crystal & space group & system & functional & remark & result \\
\hline
Mg3N2 & Ia-3 & Cr on Mg's site & the study of a defect in HSE06 (with r2SCAN's lattice and size correction) & - & EC − ED (HSE06) 0.71 eV; ionisation energy of the defect's deepest level with respect to the nearer band edge (HSE06) 1.35 eV \\
orthorhombic BiSbSe3 & Pnma & Sb on Bi's site & the study of a defect in HSE06 (with r2SCAN+rVV10's lattice and size correction) & - & EC − ED (HSE06) 1.23 eV; ionisation energy of the defect's deepest level with respect to the nearer band edge (HSE06) 0.20 eV \\
SbAsSe3 & Pnma, No. 62 & Se_As center & the study of a defect in HSE06 (with r2SCAN+rVV10's lattice and size correction) & - & EC − ED (HSE06) 0.46 eV; EA − E_VBM of the defect (HSE06) 0.53 eV; ionisation energy of the defect's deepest level with respect to the nearer band edge (HSE06) 0.46 eV \\
WSe2 & P6_3/mmc, No. 194 & Zn_i center & the study of a defect in HSE06 (with r2SCAN+rVV10's lattice and size correction) & - & EC − ED (HSE06) 0.62 eV; ionisation energy of the defect's deepest level with respect to the nearer band edge (HSE06) 0.62 eV \\
WSn2O5 & P2_1/c, No. 14 & F_i center & the study of a defect in HSE06 (with r2SCAN+rVV10's lattice and size correction) & - & EC − ED (HSE06) 1.42 eV; EA − E_VBM of the defect (HSE06) 1.48 eV; ionisation energy of the defect's deepest level with respect to the nearer band edge (HSE06) 1.42 eV \\
monoclinic ZrO2 & P21/c & Te on Zr's site & the study of a defect in HSE06 (with r2SCAN's lattice and size correction) & - & EC − ED (HSE06) 3.23 eV; ionisation energy of the defect's deepest level with respect to the nearer band edge (HSE06) 2.03 eV \\
InAl2P3 & Cc & interstitial Fe & the study of a defect in HSE06 (with r2SCAN's lattice and size correction) & - & EC − ED (HSE06) 0.30 eV; ionisation energy of the defect's deepest level with respect to the nearer band edge (HSE06) 0.69 eV \\
Bi4GeS7 & P-3m1, No. 164 & Ga_Ge center & the study of a defect in HSE06 (with r2SCAN+rVV10's lattice and size correction) & - & EC − ED (HSE06) 0.11 eV; EA − E_VBM of the defect (HSE06) 1.08 eV; ionisation energy of the defect's deepest level with respect to the nearer band edge (HSE06) 0.11 eV \\
luzonite-type AlGa3As4 & - & Sb_Ga center & the study of a defect in HSE06 (with r2SCAN's lattice and size correction) & - & EC − ED (HSE06) 0.38 eV; ionisation energy of the defect's deepest level with respect to the nearer band edge (HSE06) 0.76 eV \\
Mg4Se3S & R3m, No. 160 & N_Se center & the study of a defect in HSE06 (with r2SCAN+rVV10's lattice and size correction) & - & EC − ED (HSE06) 3.33 eV; EA − E_VBM of the defect (HSE06) 0.70 eV; ionisation energy of the defect's deepest level with respect to the nearer band edge (HSE06) 0.70 eV \\
SrGa2O4 & P21/c & Na on Sr's site & the study of a defect in HSE06 (with r2SCAN's lattice and size correction) & - & EC − ED (HSE06) 4.01 eV; EA − E_VBM of the defect (HSE06) 1.12 eV; ionisation energy of the defect's deepest level with respect to the nearer band edge (HSE06) 1.12 eV \\
Al2BiSb & I-42d & Te on Bi's site & a hydrogen-like model (on r2SCAN's band mass) & a hydrogen-like estimate & EC − ED (HSE06) 0.01 eV; ionisation energy of the defect's deepest level with respect to the nearer band edge (HSE06) 0.01 eV \\
Er4Zr3O12 & P-1 & I on Zr's site & the study of a defect in HSE06 (with r2SCAN's lattice and size correction) & 4f levels left out & EC − ED (HSE06) 2.92 eV; EA − E_VBM of the defect (HSE06) 2.96 eV; ionisation energy of the defect's deepest level with respect to the nearer band edge (HSE06) 2.92 eV \\
GeSeS & P2_1/c, No. 14 & As_Ge center & the study of a defect in HSE06 (with r2SCAN+rVV10's lattice and size correction) & - & EC − ED (HSE06) 1.33 eV; EA − E_VBM of the defect (HSE06) 1.77 eV; ionisation energy of the defect's deepest level with respect to the nearer band edge (HSE06) 1.33 eV \\
zincblende MgSe & - & Al_Mg center & a hydrogen-like model (on r2SCAN+rVV10's band mass) & a hydrogen-like estimate & EC − ED (HSE06) 0.07 eV; ionisation energy of the defect's deepest level with respect to the nearer band edge (HSE06) 0.07 eV \\
Ti3Zr5Pb8O24 & Pm, No. 6 & Ni_i center & the study of a defect in HSE06 (in r2SCAN's lattice) & - & EC − ED (HSE06) 0.08 eV; ionisation energy of the defect's deepest level with respect to the nearer band edge (HSE06) 1.61 eV \\
alpha-cristobalite GeO2 & P41212 & V on Ge's site & the study of a defect in HSE06 (with r2SCAN's lattice and size correction) & - & EC − ED (HSE06) 2.47 eV; EA − E_VBM of the defect (HSE06) 4.78 eV; ionisation energy of the defect's deepest level with respect to the nearer band edge (HSE06) 2.47 eV \\
SrCaMgP2 & Cmc21 & interstitial N & the study of a defect in HSE06 (with r2SCAN+rVV10's lattice and size correction) & - & EC − ED (HSE06) 1.56 eV; EA − E_VBM of the defect (HSE06) 0.70 eV; ionisation energy of the defect's deepest level with respect to the nearer band edge (HSE06) 0.70 eV \\
Sm3NS3 & Pnma, No. 62 & P_i center & the study of a defect in HSE06 (in r2SCAN's lattice) & 4f levels left out & EC − ED (HSE06) 0.62 eV; EA − E_VBM of the defect (HSE06) 1.56 eV; ionisation energy of the defect's deepest level with respect to the nearer band edge (HSE06) 0.62 eV \\
ZrSe2 & P-3m1, No. 164 & Nb_Zr center & the study of a defect in HSE06 (with r2SCAN+rVV10's lattice and size correction) & - & EC − ED (HSE06) 0.51 eV; EA − E_VBM of the defect (HSE06) 0.89 eV; ionisation energy of the defect's deepest level with respect to the nearer band edge (HSE06) 0.47 eV \\
SiTeS & P2_1/c, No. 14 & Al_Si center & the study of a defect in HSE06 (in r2SCAN+rVV10's lattice) & - & EC − ED (HSE06) 2.20 eV; EA − E_VBM of the defect (HSE06) 0.70 eV; ionisation energy of the defect's deepest level with respect to the nearer band edge (HSE06) 0.70 eV \\
InS & Pnnm, No. 58 & Cd_In center & the study of a defect in HSE06 (with r2SCAN's lattice and size correction) & - & EC − ED (HSE06) 1.75 eV; EA − E_VBM of the defect (HSE06) 0.50 eV; ionisation energy of the defect's deepest level with respect to the nearer band edge (HSE06) 0.50 eV \\
InCdPS & R3m, No. 160 & Y_Cd center & a hydrogen-like model (on r2SCAN+rVV10's band mass) & a hydrogen-like estimate & EC − ED (HSE06) 0.01 eV; ionisation energy of the defect's deepest level with respect to the nearer band edge (HSE06) 0.01 eV \\
Ti3CaO7 & Pnma, No. 62 & Ru_Ca center & the study of a defect in HSE06 (in r2SCAN's lattice) & - & EC − ED (HSE06) 1.64 eV; EA − E_VBM of the defect (HSE06) 4.60 eV; ionisation energy of the defect's deepest level with respect to the nearer band edge (HSE06) 1.82 eV \\